First-principles data

- silver(II) sulfate (space group P$\bar{1}$, no. 2), neutral O self-interstitial, 36 atoms/cell: LDA density of states N(E) averaged over approximately E$_F$ ± 0.4 eV 0.304 states/eV per atom
- Ca$_2$Mn$_2$P$_2$N(010) (space group C2/m, no. 12), slab thickness = 3.7 Å: PBEsol+DMFT long-time d-shell moment in the paramagnet (maximum over sites) 1.266 μ_B, maximum instantaneous local moment of a d shell 2.283 μ_B, mass enhancement m*/m 2.557
- Ni3Sn (space group P63/mmc), In substituting for Sn, 1 in 6: LDA (remark: doubtful: the average over energy may be far from the value at the Fermi level itself, and can even change the other way) density of states N(E) averaged over approximately E$_F$ ± 0.4 eV 0.909 states/eV per atom
- Y-Sc-Al compound YSc$_3$Al$_4$ (space group Im$\bar{3}$m, no. 229): HSE03 density of states N(E) averaged over approximately E$_F$ ± 0.4 eV 0.383 states/eV per atom
- L12 TaRh$_3$: LDA (remark: doubtful: it includes the strain energy of another functional's geometry) formation enthalpy -0.62 eV per atom
- InGaAl3Sb5 (space group Cm), (010) surface, 8.8 Å film: HSE06 surface energy per unit area 0.55 J m-2
- Au$_2$Cu$_8$Ge (gold copper germanide), film with its surfaces parallel to the (100) planes, about 13 Å thick, orientation given in the ordered crystal's axes, with platinum in place of the outermost gold: r2SCAN work function 5.01 eV
- Ru2Te3 (space group R-3): AM05 density of states N(E) averaged over approximately E$_F$ ± 0.4 eV 0.733 states/eV per atom
- germanium diselenide (space group I$\bar{4}$2d, no. 122), Pd replacing Ge, substitution level 1/16: r2SCAN unit cell dimension a 5.985 Å, length of lattice vector c 9.405 Å, mean distance between the dopant and its 4 nearest neighbours 2.414 Å, change in average atomic volume -0.485 %
- pyrite-type PbO2 (space group Pa-3), (001) surface, 5.4 Å film: PBEsol+D3(BJ) (remark: doubtful: it includes the strain energy of another functional's geometry) surface energy per unit area 1.40 J m-2
- BiIn$_2$GaS$_6$ (bismuth indium gallium sulfide) (space group P2$_1$/m, no. 11): LDA calculated min. direct gap 1.689 eV
- Sc5Rh6Ga (space group Immm), (001) surface, 6.7 Å film: HSE06 work function 4.15 eV